First-principles data

With SevenNet-0 (machine-learned potential), we obtain for PbSnZnTe₃ [I4mm, no. 107] (remark: without LO-TO splitting) a highest Γ-point phonon frequency of 185 cm-1.
With DFT-PBEsol, we obtain for MgSbTe₂Cl [C2/m, no. 12] (remark: without LO-TO splitting) a highest Γ-point phonon frequency of 250 cm-1.